{"formula": "ZrO₂:Tm (12.5 cat%) in the monoclinic P21/c phase with compensating V_O on 3.12% of sites", "case": "fully relaxed Zr₂₈Tm₄O₆₂ supercell, one special quasi-random structure", "xc": "r²SCAN", "remark": "not checked against measurements", "pseudocubic short-axis length [Å]": 5.212, "intermediate pseudocubic lattice parameter [Å]": 5.223, "longest pseudocubic lattice parameter [Å]": 5.373}